First-principles data

crystal; symmetry; case; method; ⁶⁹Ga quadrupole coupling constant [MHz]; atomic spin population (Voronoi partitioning) [electrons]
wurtzite GaN; P63mc; Cd on Ga's site next to Cd on Ga's site, charge -1, spin 1/2, about Cs symmetry, nucleus: Ga with 4 N at 1.92 to 1.96 Å, 4.59 Å from the atom with the most spin, mean of 2 alike; r2SCAN on HSE06 geometries; -8.39; 0.000
beta-Ga2O3; C2/m; N on O's site next to Zn on Ga's site, charge +3, spin 1/2, on the Ga site with 4 O at a mean 1.84 Å and the O site with 3 Ga at a mean 1.91 Å, about Cs symmetry, nucleus: Ga with 4 O at 1.78 to 1.97 Å, 2.64 Å from the atom with the most spin, mean of 2 alike; PBEsol on HSE06 geometries; 43.5; 0.015